| crystal | symmetry | system | functional | result |
|---|---|---|---|---|
| hcp zinc | - | -2% [0001] uniaxial strain | PBE | near-Fermi-level density of states (DOS, window half-width ≈ 0.2 eV) 0.182 states/eV per atom; avg. Fermi velocity vF 14.37 10⁵ m/s |
| trigonal Ni2CoInSb | P3m1 | - | PBEsol | near-Fermi-level density of states (DOS, window half-width ≈ 0.2 eV) 0.760 states/eV per atom |
| orthorhombic In2GaS3 | Immm | biaxial ε∥ = -0.75%, (001) plane | PBEsol | near-Fermi-level density of states (DOS, window half-width ≈ 0.2 eV) 0.329 states/eV per atom |
| tetragonal vanadium dioxide (VO2) | P4_2/mnm | cell parameters taken from NbO2 | PBE | near-Fermi-level density of states (DOS, window half-width ≈ 0.2 eV) 0.648 states/eV per atom; spin polarisation near the Fermi level 99.81 %; largest local spin magnetic moment μ_spin 1.098 Bohr magnetons |
| NbWS4 | - | sheet | GFN1-xTB (tight binding) | near-Fermi-level density of states (DOS, window half-width ≈ 0.2 eV) 0.797 states/eV per atom; average in-plane Young's modulus of the sheet 72.03 N/m |
| tetragonal Al2CoCu | P4/mmm | +0.8% [110] uniaxial strain | PBEsol | near-Fermi-level density of states (DOS, window half-width ≈ 0.2 eV) 0.499 states/eV per atom; avg. Fermi velocity vF 4.355 10⁵ m/s; total energy per atom referenced to zero strain 0.479 meV per atom; uniaxial stress (+ tensile, − compressive) 1.502 GPa |
| Co4HfZrSi4 | C2/m | - | r2SCAN | near-Fermi-level density of states (DOS, window half-width ≈ 0.2 eV) 0.441 states/eV per atom |
| rhombohedral In2PSb | R3m | -1.5% [0001] uniaxial strain | vdW-DF-cx | near-Fermi-level density of states (DOS, window half-width ≈ 0.2 eV) 0.047 states/eV per atom; total energy per atom referenced to zero strain 1.661 meV per atom; uniaxial stress (+ tensile, − compressive) -1.168 GPa |
| W2CuPt | Pmm2 | on the lattice of W2IrPt | r2SCAN | near-Fermi-level density of states (DOS, window half-width ≈ 0.2 eV) 0.491 states/eV per atom; avg. Fermi velocity vF 4.355 10⁵ m/s |
| trigonal NbMoN2 | P-3m1 | 5 GPa | PBEsol | near-Fermi-level density of states (DOS, window half-width ≈ 0.2 eV) 0.346 states/eV per atom |
| hexagonal vanadium disulfide (VS2) | P6_3mc | - | rev-vdW-DF2 | near-Fermi-level density of states (DOS, window half-width ≈ 0.2 eV) 0.727 states/eV per atom |
| L12 PdFe3 | - | - | LDA | near-Fermi-level density of states (DOS, window half-width ≈ 0.2 eV) 1.277 states/eV per atom; spin polarisation near the Fermi level -35.17 %; largest local spin magnetic moment μ_spin 2.524 Bohr magnetons |
| monoclinic NbMoS4 | Pm | - | LDA | near-Fermi-level density of states (DOS, window half-width ≈ 0.2 eV) 0.480 states/eV per atom |
| MoPdGe | P4/nmm | on the lattice of IrPdGe | PBE | near-Fermi-level density of states (DOS, window half-width ≈ 0.2 eV) 0.823 states/eV per atom; direction-averaged Drude plasma frequency 5.063 eV; ħω_p,ab 5.528 eV; bare c-axis plasma frequency ωp,c 3.974 eV; directionally averaged resistivity–mean free path product 9.418 10⁻¹⁶ Ω m²; basal-plane resistivity scaling figure of merit (ρ0λ) 8.341 10⁻¹⁶ Ω m² |
| La2Pd3IrSi4 | P4mm | on the lattice of La2Pd3IrGe4 | WC | near-Fermi-level density of states (DOS, window half-width ≈ 0.2 eV) 0.582 states/eV per atom |
| C54 titanium disilicide | Fddd | +3% [001] uniaxial strain | PBE | near-Fermi-level density of states (DOS, window half-width ≈ 0.2 eV) 0.398 states/eV per atom; uniaxial stress (+ tensile, − compressive) 10.22 GPa |
| orthorhombic VNbO4 | Cmmm | - | PBEsol | near-Fermi-level density of states (DOS, window half-width ≈ 0.2 eV) 0.564 states/eV per atom; spin polarisation near the Fermi level 82.70 %; largest local spin magnetic moment μ_spin 1.485 Bohr magnetons |
| orthorhombic TaNbN2 | Pmmn | - | r²SCAN+rVV10 | near-Fermi-level density of states (DOS, window half-width ≈ 0.2 eV) 0.400 states/eV per atom |
| hexagonal Y2TlAs3 | P-6m2 | - | PBEsol | near-Fermi-level density of states (DOS, window half-width ≈ 0.2 eV) 0.320 states/eV per atom |
| rhombohedral AgSn2As2 | R-3m | - | r2SCAN | near-Fermi-level density of states (DOS, window half-width ≈ 0.2 eV) 0.324 states/eV per atom |
| hexagonal Zn3B2Ge3C2 | P-6m2 | - | LDA | near-Fermi-level density of states (DOS, window half-width ≈ 0.2 eV) 0.208 states/eV per atom |
| BaTaPO2 | P4/mmm | - | PBEsol | near-Fermi-level density of states (DOS, window half-width ≈ 0.2 eV) 0.210 states/eV per atom; GH 81.75 GPa; polycrystalline Young's modulus (Hill) 205.7 GPa; C11 286.1 GPa; C12 136.2 GPa; C13 44.11 GPa |
| tetragonal Mg2Co3Pt3C2 | P-4m2 | - | LAK | near-Fermi-level density of states (DOS, window half-width ≈ 0.2 eV) 0.282 states/eV per atom; spin polarisation near the Fermi level -24.53 %; largest local spin magnetic moment μ_spin 1.883 Bohr magnetons |
| trigonal SnTiSSe3 | P3m1 | - | rev-vdW-DF2 | near-Fermi-level density of states (DOS, window half-width ≈ 0.2 eV) 0.127 states/eV per atom |
| trigonal PtCuSn2 | P-3m1 | biaxial ε∥ = -0.8%, (0001) plane | PBEsol | near-Fermi-level density of states (DOS, window half-width ≈ 0.2 eV) 0.347 states/eV per atom; avg. Fermi velocity vF 9.466 10⁵ m/s; mean in-plane stress σ∥ (positive = tensile) -1.355 GPa |
| CuZr | Cmcm | - | PBEsol | near-Fermi-level density of states (DOS, window half-width ≈ 0.2 eV) 0.927 states/eV per atom; avg. Fermi velocity vF 2.429 10⁵ m/s; energy relative to the Cm phase 5.09 meV per atom |
| hexagonal Hf3Cu4Ge2 | P-62m | +1.2% [11-20] uniaxial strain | LDA | near-Fermi-level density of states (DOS, window half-width ≈ 0.2 eV) 0.330 states/eV per atom; total energy per atom referenced to zero strain 1.277 meV per atom; uniaxial stress (+ tensile, − compressive) 2.167 GPa |
| L21 VCo2Si | - | - | PBE | near-Fermi-level density of states (DOS, window half-width ≈ 0.2 eV) 0.835 states/eV per atom; avg. Fermi velocity vF 2.009 10⁵ m/s; spin polarisation near the Fermi level 65.78 %; largest local spin magnetic moment μ_spin 1.069 Bohr magnetons |
| SrScIr4 | F-43m | - | PBEsol | near-Fermi-level density of states (DOS, window half-width ≈ 0.2 eV) 0.893 states/eV per atom |
| B2 ruthenium monosilicide | - | 4.5 GPa | PBEsol | near-Fermi-level density of states (DOS, window half-width ≈ 0.2 eV) 0.126 states/eV per atom |
| tetragonal CuCo7 | P4/mmm | - | WC | near-Fermi-level density of states (DOS, window half-width ≈ 0.2 eV) 1.118 states/eV per atom; spin polarisation near the Fermi level -72.93 %; largest local spin magnetic moment μ_spin 1.702 Bohr magnetons |
| RuNiAl4 | R-3m | +3% biaxial strain in the (10-10) plane | PBEsol | near-Fermi-level density of states (DOS, window half-width ≈ 0.2 eV) 0.542 states/eV per atom; total energy per atom referenced to zero strain 14.79 meV per atom; mean in-plane stress σ∥ (positive = tensile) 4.980 GPa |